DFT results

SrVSe3 (P21), (011) surface; r²SCAN (remark: perhaps lowered by a distortion); surface energy γ: 0.27 J m⁻²
perovskite thulium cobaltite(121), nonmagnetic calculation; r2SCAN+rVV10; surface energy γ: 2.16 J m⁻²
Sr2LaCu4O8 (Cmmm), (041) surface; r²SCAN; surface energy γ: 0.88 J m⁻²
B2 Ti2 W1(301) (P4/mbm); r²SCAN; surface energy γ: 3.28 J m⁻²
strontium yttrium niobate (Sr2YNbO6) (P2_1/c), (11-1) slab; r²SCAN; surface energy γ: 1.16 J m⁻²
Hf1 W1(221) (Pm-3m); r²SCAN (remark: perhaps lowered by a distortion); surface energy γ: 2.28 J m⁻²
Ag5 Li5 Mg2(20-1) (C2/m); r²SCAN; surface energy γ: 0.74 J m⁻²
As2 Mg1 Sn2(021) (Cmc2_1); r2SCAN+rVV10; surface energy γ: 0.53 J m⁻²